First-principles data

ωB97M-V//r2SCAN+rVV10 with a CCSD(T) cluster correction run on amorphous SiO2 with 4.1 OH per nm², etch step (*O)3SiF + HF(g) + NH3(g) → (*O)2SiF2 + *OH + NH3(g) (HF breaking the Si-O back bond, with NH3 as the proton's relay), at a site where one Si atom starts bonded to F at 1.59, O at 1.60, O at 1.63, O at 1.63 Å, 1.45 nm² cell (remark: not checked against measurements; a proton is already shared or passed in the adsorbed state; one patch of a glass that a learned potential made; one site of one small amorphous model; the reference surface relaxed to a lower form; the surface is metastable, as it has a lower form) finished: co-adsorption energy of both molecules before reaction (negative if bound) = -1.41 eV